Crystal  Symmetry  Theory  Mean atomic volume of the MLFF-optimized structure [Å³ per atom]  E$_f$ (MLIP energies, MLIP-relaxed geometries) [eV/atom]  Machine-learned force field energy above the hull of competing phases at MLFF-optimised geometries [meV/atom]
Li$_9$Rh$_5$ intermetallic  I$\bar{4}$  the learned potential PET-MAD, at its own relaxed structure and not DFT's  16.57  0.125  270
copper beryllium zinc boride CuBe$_6$Zn$_4$B  R$\bar{3}$m  the learned potential PET-MAD, at its own relaxed structure and not DFT's  9.81  0.057  115